Calculated properties

| Crystal | Symmetry | Case | Method | Remark | Formation energy [eV] |
|---|---|---|---|---|---|
| TaWMo3N5 | P3m1 | neutral Ta vacancy, 40-atom cell, from the pure elements | OFR2 | doubtful: it includes the strain energy of another functional's geometry | 1.59 |
| Ca3Al3Si2TaO14 | P321 | neutral calcium vacancy defect (Vac_Ca), 46-atom supercell, referenced to the pure elements | PBEsol | - | 10.60 |
| LiNiH3 | Pm-3m | neutral boron interstitial defect (B_i), 40-atom supercell, referenced to the pure elements | PBEsol | doubtful | 2.67 |
| Ga6AlP6As | R3m | neutral Ga vacancy (site 3 of 6), 42-atom cell, from the pure elements | r2SCAN | - | 4.59 |
| Y3GeTe2 | P-3m1 | neutral B interstitial, 24-atom cell, from the pure elements | r2SCAN | - | 2.81 |
| CoPtNi2 | I-4m2 | neutral nitrogen interstitial defect (N_i), 32-atom supercell, referenced to the pure elements | PBEsol | - | 0.79 |
| Ba2Al4Si3Ge | P-4m2 | neutral Al vacancy (site 1 of 3), 30-atom cell, from the pure elements | r²SCAN+SOC | doubtful: it includes the strain energy of another functional's geometry | -0.26 |
| TiNbWN3 | P-6 | neutral oxygen interstitial defect (O_i), 36-atom supercell, referenced to the pure elements | PBEsol | - | 4.10 |